We ran HSE06 hybrid DFT on rhombohedral CaAl2Si2As2 (R-3m) and found that its theoretical minimum direct band gap is 1.97 eV.
We ran HSE06 hybrid DFT on monoclinic Pt2GeP2S (Pc) and found that its theoretical minimum direct band gap is 2.04 eV, its D_calc is 9.57 g cm⁻³ and its E_compound − E_competing phases is 15 meV per atom.
We ran HSE06 hybrid DFT on tetragonal LuVIr2SbAs (P-4m2) and found that its theoretical minimum direct band gap is 1.47 eV, its D_calc is 11.82 g cm⁻³ and its E_compound − E_competing phases is 133 meV per atom.
We ran HSE06 hybrid DFT on MgSnVO3F3 (P21) and found that its theoretical minimum direct band gap is 3.12 eV.
When monoclinic zirconium(IV) molybdate (C2/m) is calculated with HSE06 hybrid DFT, the theoretical minimum direct band gap is 4.37 eV.
When monoclinic Zn3In8Sn3N14 (P21) is calculated with HSE06 hybrid DFT, the theoretical minimum direct band gap is 0.97 eV.
When Tl4Cu6O5 (P31c) is calculated with r2SCAN+U, the theoretical minimum direct band gap is 1.71 eV.
When CH2B3N3 (Pmm2) is calculated with HSE06 hybrid DFT, the theoretical minimum direct band gap is 5.86 eV.
We ran HSE06 hybrid DFT on monoclinic Os8Al4Ge3Si6 (C2/c) and found that its theoretical minimum direct band gap is 1.34 eV.
When Cs2Hf3O6(O2) (Immm) is calculated with r2SCAN0, the theoretical minimum direct band gap is 3.12 eV, the D_calc is 5.63 g cm⁻³ and the E_compound − E_competing phases is 105 meV per atom.
We ran HSE06 hybrid DFT on orthorhombic ZnIrSbSeS (Pca21) and found that its theoretical minimum direct band gap is 2.21 eV.
When tetragonal KBa2SiO4F (I4/mcm) is calculated with HSE06 hybrid DFT, the theoretical minimum direct band gap is 6.28 eV.
When tetragonal MgZnP4 (P41) is calculated with HSEsol, the theoretical minimum direct band gap is 2.18 eV, the D_calc is 2.82 g cm⁻³ and the E_compound − E_competing phases is 50 meV per atom.
When monoclinic Li3Nb3MoRu4Ge4 (Cm) is calculated with HSE06 hybrid DFT, the theoretical minimum direct band gap is 0.73 eV, the D_calc is 8.39 g cm⁻³ and the E_compound − E_competing phases is -8 meV per atom.
When tetragonal MgZn2BeTe4 (I-4) is calculated with r2SCAN meta-GGA, the theoretical minimum direct band gap is 2.38 eV.
We ran HSE06 hybrid DFT on monoclinic ScHf2Ir2PtSnBiTe (Cm) and found that its theoretical minimum direct band gap is 0.80 eV.